{"compound": "BN(0001) [P6_3/mmc] grown on Na3P(0001) [P6_3/mmc]", "method": "r²SCAN+rVV10 with HSE06 band edges", "valence band lineup (film measured from the substrate) [eV]": -3.56, "conduction band lineup (film measured from the substrate) [eV]": 0.80}
{"compound": "BAs(110) [F-43m] grown on V2O5(001) [P2_1/m]", "method": "r²SCAN+rVV10 with HSE06 band edges", "valence band lineup (film measured from the substrate) [eV]": 2.16, "conduction band lineup (film measured from the substrate) [eV]": 1.08}
{"compound": "NaHF2(11-20) [R-3m] grown on InBO3(10-11) [R-3c]", "method": "r²SCAN+rVV10 with HSE06 band edges", "valence band lineup (film measured from the substrate) [eV]": -3.19, "conduction band lineup (film measured from the substrate) [eV]": 1.46}
{"compound": "BaSnO3(110) [Pm-3m] grown on CaPtO3(110) [Cmcm]", "method": "r²SCAN+rVV10 with HSE06 band edges", "valence band lineup (film measured from the substrate) [eV]": -1.36, "conduction band lineup (film measured from the substrate) [eV]": -1.88}